First-principles data

According to r²SCAN+D3(BJ), V substituting for Si (site 2 of 2) in SiO2 in C2/c (1 in 18) (remark: doubtful: the cell isn't fully relaxed) has a calculated largest energy gap near the Fermi level of 3.068 eV and a calculated energy gap between occupied and unoccupied states of 0.792 eV. In experiments on undoped SiO2 (amorphous, fused silica), the band gap is 8.9 eV.

At the r2SCAN level, Ga3Ir2RhZr3 in P-62m, no. 189 shows an atomic volume of 17.1 Å³ per atom.